First-principles data

formula  space group  case  method  remark  surface formation energy [J/m²]
MoW₅(010) surface  Cmmm  slab thickness = 4.5 Å  PET-OMAD-S (machine-learned potential)  -  3.27
Ta2O5  Pmmn  (010) surface, 19.5 Å film  SevenNet-l3i5 (machine-learned potential)  -  0.66
chalcopyrite CdGeAs₂(110) surface  I4̄2d  slab thickness = 6.3 Å  revTPSS  doubtful: it includes the strain energy of another functional's geometry  0.49
Al₂InSb₃(112̄0) surface  P3m1  slab thickness = 6.7 Å  PET-MAD-S 1.6 (machine-learned potential)  -  0.59
TiSiO₄(010) surface  Cmmm  slab thickness = 6.4 Å  SevenNet-0 (machine-learned potential)  -  0.62
beta-NiAs₂(010) surface  -  slab thickness = 11.5 Å  LDA  doubtful: it includes the strain energy of another functional's geometry  1.30
Ga3PAs2  P63mc  (10-10) surface, 3.4 Å film  RPBE  doubtful: it includes the strain energy of another functional's geometry  0.33
AgSrAs(112̄0) surface  P6₃/mmc  slab thickness = 8.9 Å  LDA  -  1.03
Al₄P₂AsSb(112̄0) surface  R3m  slab thickness = 4.1 Å  r2SCAN  -  0.62
GaInN₂(112̄0) surface  P3m1  slab thickness = 5.0 Å  PET-OMat-S (machine-learned potential)  -  1.32
AlSb(100) surface  I4̄m2  slab thickness = 8.2 Å  PW91  doubtful: it includes the strain energy of another functional's geometry  0.51
low-temperature covellite (CuS)  -  (001) face, slab thickness = 5.5 Å  PBEsol  doubtful: it includes the strain energy of another functional's geometry  0.95
matlockite-type BaFCl(100) surface  -  slab thickness = 8.9 Å  vdW-DF-cx  doubtful: it includes the strain energy of another functional's geometry  0.60
HfSr₂O₄(010) surface  Pbam  slab thickness = 10.3 Å  PET-OMat-S+D3(BJ) (machine-learned potential)  -  1.42
AgYSi(101̄0) surface  P6̄2m  slab thickness = 18.0 Å  PBE  doubtful: it includes the strain energy of another functional's geometry  1.54
Cu₃Ni(010) surface  C2/m  slab thickness = 7.5 Å  MACE-MPA-0 (machine-learned potential)  -  1.73
NiAs-type PtSb(112̄0) surface  -  slab thickness = 6.3 Å  PBE  -  0.69
L12 Pt3Mn  Pm-3m  (111) surface, 9.1 Å film  MACE-MPA-0 (machine-learned potential)  -  1.67
α′-Ag3In  Pm-3m  (111) surface, 7.3 Å film  SevenNet-0 (machine-learned potential)  -  0.58
akimotoite (MgSiO3)  R-3  (0001) surface, 9.2 Å film  PBE+D3(BJ)  -  1.50
GaLiSe₂(110) surface  I4̄2d  slab thickness = 10.4 Å  MS2  doubtful: it includes the strain energy of another functional's geometry  0.46
PtTiSi₂(100) surface  Pmn2₁  slab thickness = 6.0 Å  PBEsol  -  1.33
rock-salt KH(001) surface  -  slab thickness = 5.6 Å  PET-OMat-S+D3(BJ) (machine-learned potential)  -  0.22
Na2CoSnO4  C2/m  (010) surface, 7.9 Å film  CHGNet 0.3.0 (machine-learned potential)  -  0.72